Calculated properties

β-Si3N4 (space group P63/m), C on N's site next to C on Si's site, in its lowest form at each charge
functional: HSE06
remark: it may have changed its form; not checked against measurements
change in defect formation energy at +2% biaxial strain in the (001) plane for charge state -3, with the Fermi level at the VBM: -384 meV

reactant complex of the gas-phase oxidative addition Rh(EtCp) + SiHCl3 → RhH(SiCl3)(EtCp), triplet
functional: PW6B95-D3(BJ)//ωB97X-D3(BJ)
remark: not checked against measurements
enthalpy change from the free reactants at 298 K: -76.9 kJ/mol

SrTiO3 (perovskite, 8 f.u. cell, 6 Ca in place of Sr, 6 Hf in place of Ti), one quasi-random cell, stress-free, space group P1, pseudocubic axes a ≤ b ≤ c
functional: r2SCAN+rVV10
remark: not checked against measurements; the perovskite cell's tilts and polarity may come from its cation order
average cation–anion–cation bond angle between linked octahedra: 150.4 deg
maximum lattice angle deviation from 90°: 1.2 deg

rutile TiO2 with 3 Sb for Ti and 1 Li for Ti in 16 formula units, lowest arrangement found, stress-free, space group C2, the ideal rutile cell's axes a ≤ b
functional: PBEsol
remark: the same calculation in r2SCAN+rVV10 missed its lab check; the rutile cell can't hold a distortion that may lower it; its symmetry isn't settled; undoped rutile TiO2 comes out much too soft
a-axis soft-mode frequency: -15 cm⁻¹
b-axis soft-mode frequency: -15 cm⁻¹
soft-mode frequency ω_s in the c direction: 87 cm⁻¹
soft-mode share of the a-axis lattice permittivity: 0.95
proportion of the ionic dielectric response along b arising from the soft phonon: 0.96
proportion of the ionic dielectric response along c arising from the soft phonon: 0.22

monoclinic HfO2 (space group P21/c), Si on Hf's site next to Zr on Hf's site, charge -1, spin 1/2, about C1 symmetry, nucleus: O with 3 Hf at 2.05 to 2.15 Å, 2.75 Å from the atom with the most spin
functional: PBEsol on HSE06 geometries
a_iso(¹⁷O): -27.6 MHz
anisotropic part b of the ¹⁷O hyperfine interaction (A∥ = a_iso + 2b): -2.74 MHz
¹⁷O quadrupolar coupling constant C_Q: -0.97 MHz
net spin within the atom's Voronoi cell: 0.036 electrons

InN (10-10) surface, otherwise clean, reaction H2O(g) + H* → OH* + H2(g) (exchange with a surface group; the molecule's H atom bonds to the surface group's H atom, and the rest of the molecule stays on the surface) at a surface In atom, 1.61 nm² cell
functional: transition-state theory on rev-vdW-DF2//r2SCAN+rVV10
remark: not checked against measurements
log10 of the reaction rate per free site in s⁻¹ from the gas at 1 Torr and 400 °C: 2.5
log10 of the reaction rate per free site in s⁻¹ from the gas at 1 Torr and 550 °C: 2.6
log10 of the reaction rate per free site in s⁻¹ from the gas at 1 Torr and 700 °C: 2.8
log10 k (s⁻¹) for barrier crossing from the adsorbed state, 400 °C: 7.6
log10 k (s⁻¹) for barrier crossing from the adsorbed state, 550 °C: 8.6
log10 k (s⁻¹) for barrier crossing from the adsorbed state, 700 °C: 9.3

alpha-quartz SiO2, complex formed by a Ga-for-Si substitution and the H interstitial, in its lowest form at each charge
functional: r2SCAN
remark: the pair may not be bound; not checked against measurements
(-2/0) charge transition level above the VBM: 5.58 eV
pressure coefficient of the (0/-2) charge transition level with respect to the valence band edge: 30 meV/GPa
d(E_C − E_T)/dp, 0/-2 level: 63 meV/GPa

AlN, complex formed by a Zr-for-Al substitution and the Al vacancy, charge -1, spin 1/2, about C1 symmetry, nucleus: Al with 4 N at 1.86 to 1.89 Å, 1.89 Å from the atom with the most spin
functional: r2SCAN on HSE06 geometries
remark: the sign means little, as η is near 1
quadrupole coupling constant C_Q(²⁷Al): -4.15 MHz